DFT results

With r2SCAN+SOC, we obtain for Ag3K3Sb2 [R-3m] a calculated smallest direct gap of 1.341 eV.
With r²SCAN, we obtain for ordered Ba0.25Sr0.75SnO3 [P4/mmm] an energy of formation of -2.5 eV/atom.